Within r2SCAN, CaTiIrO6 in P-31c is found to have a ρ of 5.49 g/cm³. Within HSE06, hollandite-type KRu4O8 is found to have a theoretical VBM–CBM gap of 0.00 eV. La2Ni4AuAs3 in P-4m2 was studied in r2SCAN, where its L* (CIELAB colour) equals 74, its CIE a* equals -1, its yellowness (b*) equals 3 and its chroma C* equals 3. Mg2Ir2B in Immm was studied in r2SCAN, where its electric field gradient Vzz at Mg equals -1.66 ×10²¹ V/m², its asymmetry parameter η of the Mg EFG tensor equals 0.50, its Mg quadrupolar coupling magnitude equals 7.97 MHz, its frequency of the uppermost Mg NQR line equals 2.29 MHz, its electric field gradient Vzz at B equals 2.49 ×10²¹ V/m² and its asymmetry parameter η of the B EFG tensor equals 0.23. Within r2SCAN+rVV10 shifted to the HSE06 gap, Cs2Cu2SeS in Amm2 is found to have a static refractive index n(0) of 2.03, an electronic contribution to the dielectric constant of 4.11, a refractive index at 589 nm of 2.19, an optical anisotropy Δn in the long-wavelength limit of 0.356, a birefringence at 589 nm of 0.592 and a threshold energy for direct absorption of 1 per micrometer of 2.61 eV. Within r2SCAN, ZrGeSb in P4/nmm is found to have a real permittivity ε′ at 633 nm of 15 and an imaginary permittivity ε″ at 633 nm of 20. Within r2SCAN, LiTlSiF6 in P312 is found to have an electron occupation of the 2p subshell per fluorine atom of 5.7 and a centre of gravity of the occupied F 2p states with respect to the top of the valence band of -3.12 eV. CuSeO4 in Pnma was studied in r2SCAN shifted to the HSE06 gap, where its a-axis refractive index at 589 nm equals 1.89, its refractive index along the b axis at 589 nm equals 1.93 and its n (E ∥ c, λ = 589 nm) equals 1.91.